Computed values

According to RPBE//rev-vdW-DF2, the reaction Al(CH3CH(CH2)CH3)Br2* → Al(CH3CH(CH2)CH3)Br* + Br* on Al-terminated D023-ZrAl3(110) has an ETS − EIS, with the adsorbed reactant as initial state of 0.01 eV and a transition-state energy relative to the gas-phase reactant of -0.96 eV.
At the DD-r²SCAN level, Al on Y's site next to a vacancy of O in cubic Y2O3 in Ia-3 (in its lowest form at each charge) (remark: not checked against measurements) shows a lowest eigenvalue of the elastic dipole tensor in charge state +2, with the Fermi level at the VBM (positive for lattice expansion) of -18.9 eV, a middle of the three eigenvalues of the elastic dipole P, charge state q = +2, Fermi level pinned at the VBM, P > 0 for expansion of -8.9 eV and a highest principal component of the elastic dipole tensor, P_max (charge state +2, Fermi level at the valence band maximum, positive for expansion of the host) of -8.4 eV.
According to HSE06 on r²SCAN+rVV10 geometries, Ca-doped wurtzite ZnO with Ca on 16.7% of cation sites (unstressed, one Zn40Ca8O48 SQS, +P to −P along the lowest unconstrained path located, 48 f.u. switched) (remark: not checked against measurements) has a ferroelectric switching barrier of 43.7 meV per formula unit.
According to optB88-vdW//rev-vdW-DF2, the reaction MoO2Br2(g) + 3 SiHCl3(g) + 5 H2(g) → MoSi2(s) + SiBr2(g) + 9 HCl(g) + 2 H2O(g) (remark: this method missed its lab check, putting depositions too far uphill) has a ΔE_elec of reaction of 6.82 eV, a reaction free energy ΔG(T = 200 °C, pi = 1 bar for each gas) of 4.93 eV, a reaction free energy ΔG(T = 300 °C, pi = 1 bar for each gas) of 4.47 eV and a reaction free energy ΔG(T = 400 °C, pi = 1 bar for each gas) of 4.03 eV.
According to HSE06 hybrid DFT, N replacing one Si atom near the interface of the HfO2/Si(001) stack after H addition (interface 1 (HfO2 on the upper Si(001) face), 2.1 Å into the Si) (remark: one site in one model; a metastable level; its depth differs with its charge; this method missed its lab check) has a +2/+1 trap level above the silicon valence band edge of 0.71 eV.
According to RPBE on rescaled r²SCAN geometries, a free-standing 1.14 nm thick (110) film of tungsten silicide (WSi2) in #139 (slab of 5 atomic layers, ordered N adlayer (5.6 atoms/nm²) on the top surface, 300 K, transport along [1-1-1]) (remark: not checked against measurements) has a ballistic Landauer conductance per width of 6.50 G₀/nm, an area-normalized ballistic conductance of 0.439 ×10¹⁵ S/m², a per-area ballistic conductance ratio (G/A)/(G/A)_bulk of 2.76, a conductivity ratio σ/σ_bulk assuming equal, constant relaxation times of 1.15 and a ballistic conductance ratio G/G_clean (same crystallographic direction) of 1.03.
According to CCSD(T)//ωB97X-D3(BJ), the gas-phase dissociative ionization e⁻ + Mo(NCMe)2 → Mo(NCMe) + MeCN⁺ + 2 e⁻ (NCMe: acetonitrile) (remark: not checked against measurements) has a 0 K thermochemical limit for the reaction of 13.98 eV.
At the rev-vdW-DF2 level, the reaction HCOOH* → COOH* + H* on Ir(111) precovered with 1.9 hfac per nm² (1.61 nm² cell, hfac: hexafluoroacetylacetonate) shows a carbon-hydrogen distance in the activated complex (bond being broken) of 1.19 Å, a magnitude of the imaginary frequency at the transition state in the rigid-slab approximation of 244 1/cm, a net atomic Bader charges summed over the adsorbate in the transition state of -0.07 e and a ZPE correction to Ea,fwd of -0.08 eV.
According to r²SCAN+rVV10 + harmonic transition-state theory on rescaled r²SCAN geometries and vibrations, He hopping between interstitial positions in titanium trialuminide (TiAl3) in #139 (highest-D direction, (001) in-plane) (remark: not checked against measurements; most of the impurity would be trapped at vacancies, so a measured diffusivity would be lower) has a log10 of the diffusion coefficient in m²/s at 100 °C of -14.8, a log10 of the diffusion coefficient in m²/s at 400 °C of -10.4, a log10 of the diffusion coefficient in m²/s at 800 °C of -8.4, a diffusion activation energy Q (from the slope of the Arrhenius plot at 400 °C) of 0.73 eV and a log10 of the diffusion pre-exponential factor D0 (m²/s) at 400 °C of -4.9.
At the binary-encounter-Bethe (BEB) theory on Hartree-Fock orbitals with an ωB97M-V threshold level, gaseous TaCl(NMe2) (name: chloro(dimethylamido)tantalum) (remark: not checked against measurements; a ground state's spin is unsure; spin-contaminated) shows a total electron-impact ionization cross section Q_ion(8 eV) of 0.278 Å².
According to rev-vdW-DF2//r²SCAN+rVV10, the reaction SiH3* + H* → SiH2* + H2(g) (elimination from an adsorbed fragment; the group's H leaves with the other site's H) at the two atoms of one dimer (Si-SiH3 and Si-H) on otherwise H-covered 3C-SiC(001)-2×1 (1.52 nm² cell) (remark: not checked against measurements; the path's product lies well above the lowest) has a ΔE to the non-interacting products (reaction energy) of 2.54 eV, an E_rxn, adsorbed final state, no desorption of 2.46 eV and a desorption energy of the gas-phase product of 0.08 eV.
According to RPBE on rescaled r²SCAN geometries, an interstitial Ar atom (Ar_i) in AlCTi2 in #194 (p(Ar) = 1 bar, compound formation neglected) (remark: not checked against measurements) has a log₁₀ ceq (dissolved Ar atoms per host atom, T = 100 °C) of -90.2, a log₁₀ ceq (dissolved Ar atoms per host atom, T = 400 °C) of -53.3 and a log₁₀ ceq (dissolved Ar atoms per host atom, T = 800 °C) of -36.2.
At the HSE06 hybrid DFT level, an O atom (bonded to 3 Al at 1.76 to 1.94 Å; 5.4 Å from the defect's centre; 2.9 Å into the amorphous Al2O3 from the interface at the Si face (0001) of 4H-SiC) at interstitial H (charge +1; 4.0 Å into the amorphous Al2O3 from the interface at the Si face (0001) of 4H-SiC) in a stack of Al2O3/4H-SiC(0001) (remark: one small model of the interface) shows a ground-state intrinsic atomic orbital (IAO) charge on the oxygen atom of -0.89 e.
At the r²SCAN+rVV10 level, the reaction O-SiMe2(NMe2)* + O → O-SiOMe(NMe2)* + Me (ligand's substitution by a radical; following O-H* + SiMe2(NMe2)2 → O-SiMe2(NMe2)* + HNMe2; the grafted Si is bonded to one O of the surface) on α-cristobalite SiO2(101) with a single-silanol density of 4.9 nm⁻² (computational cell spanning 1.63 nm^2) shows a newly formed Si–O bond distance in the final state of 1.56 Å.
According to r²SCAN+rVV10, the reaction Si-Si + HCl → Si-Cl + H-Si of one molecule with one Si-Si bond in amorphous SiO_x network with stoichiometry x = 1.5 (represented by Si44O66) (at one 2.42 Å bond picked for a low product, with the attacked Si bonded to 2 O and 2 Si, and the leaving Si to 2 O and 2 Si at angles of 102°, 111° and 117° to the bond, at the transition state) (remark: the glass is a bond-switching model; other bonds change too; the highest of 3 saddles) has an imaginary-mode wavenumber with the rest of the host held rigid of 204 1/cm, a Si(attacked)–Si(leaving) distance of 3.46 Å, a distance from the molecule-derived Cl to the attacked Si site of 2.08 Å, an internuclear distance r from the transferred H to the Cl of the attacking molecule of 3.66 Å and a distance of the transferred hydrogen atom from the leaving silicon atom of 1.84 Å.
At the rev-vdW-DF2 level, TaI5 adsorbed on the Si-terminated TaSi2(10-12) surface precovered with 11.8 Si atoms/nm² (periodic surface cell of 1.53 square nanometres) (remark: an adsorbed state may be short-lived) shows a net atoms-in-molecules (AIM) charge of the adsorbate of -0.42 e, a ΔΦ (after minus before adsorption) of 0.13 eV and a highest-frequency harmonic mode of the adsorbate of 162 1/cm.
According to r2SCAN meta-GGA, a Ca-for-Zr substitution (Ca_Zr) in ordered Hf0.5Zr0.5O2 in #2 (atomically ordered alloy) has a Bader charge on Ca for defect charge state q = 0 of 1.57 e and a Bader charge on Ca for defect charge state q = -2 of 1.57 e.
At the harmonic transition-state theory on rev-vdW-DF2 level, the conversion of adsorbed Al(CH3)2 and adsorbed RhCl3 into adsorbed Al(CH3)2Cl and adsorbed RhCl2 on Al/Rh-terminated RhAl(110) (remark: this method missed its lab check on barriers; close to its periodic image, so may depend on the cell's size; no saddle, as the path falls straight to the products) shows a log10 k_fwd (s⁻¹ per site, unit coverages) at 200 °C of 11.5, a log10 k_fwd (s⁻¹ per site, unit coverages) at 300 °C of 11.6, a log10 k_fwd (s⁻¹ per site, unit coverages) at 400 °C of 11.6 and a log10 of the reverse rate constant in s⁻¹ at 300 °C, per site at unit coverages of 3.8.
At the PBEsol on r²SCAN geometries level, an Na atom occupying an W site in amorphous W36Si14N50 (site-averaged) (remark: not checked against measurements; a learned potential made the glass; only 1 site gave a value; sites were chosen for an easy hop of the host's atom) shows a dopant–vacancy pair binding energy, adjacent W vacancy, positive if attractive of 0.60 eV and an activation energy of the vacancy hop relative to that of W itself (difference in barriers minus vacancy binding) of -1.05 eV.
According to rev-vdW-DF2, an ordered monolayer of the amine C4H11N (R-NH2 → RNH2*, R = butyl) on pristine TiC(100) (surface density 5.36 molecules per nm², 1 in each cell) (remark: this kind of calculation missed its lab check) has a film thickness from the topmost atom of the uncoated substrate to the topmost atom of the monolayer, ignoring hydrogen of 6.9 Å.
At the LC-ωPBE-D3(BJ)/SMD//B3LYP-D4 with no outer waters level, the solution-phase exchange [Ta(C2O4)(OH)4]⁻ + C2H2O4 ⇄ [Ta(C2O4)2(OH)2(H2O)]⁻ + H2O (solvent: water) (ligand, in any protonation state: oxalate) (remark: not checked against measurements, and ωB97M-V/SMD's mean absolute error on binding constants is 9.3 log units) shows a log10(Keq) at T = 25 °C of 5.7.
According to HSE06 hybrid DFT, Ga-on-Al substitution close to the Al2O3/GaN(0001) heterointerface (Al2O3/GaN interface #1 (Ga-polar, (0001)), 4.8 Å on the amorphous Al2O3 side, bonded to 4 O) (remark: one site in one model; shallow levels aren't counted) has a stable charge state across the GaN band gap of 0.00 e.
According to LAK on r²SCAN geometries, a Ga atom (neighbours O at 1.79, 1.83, 1.84 and 1.86 Å; nearest metal Ga at 2.71 Å; 2.2 Å from the defect) at an O vacancy (charge +2; the missing O was bonded to 1 In and 2 Ga; nearest metals Ga at 2.2 Å, Ga at 2.4 Å, Ga at 2.8 Å, Ga at 2.8 Å and In at 2.9 Å) in a-In-Ga-O (cation ratio In:Ga = 1:5) (remark: such values missed their lab check; a learned potential made the glass) has a ⁷¹Ga C_Q of -12.4 MHz and a quadrupolar asymmetry of 0.81.
According to HSE06 hybrid DFT, an Os-for-Ti substitution (Os_Ti) in tetragonal strontium titanium oxide (M_tot = 0 μ_B at q = +4, M_tot = 1 μ_B at q = +3) (remark: depends on the cell's size; may include a distortion of the host itself) has a generalised configuration coordinate offset ΔQ between the +4 and +3 charge states of 1.62 amu^½ Å and a maximum atomic displacement between charge states +4 and +3 of 0.07 Å.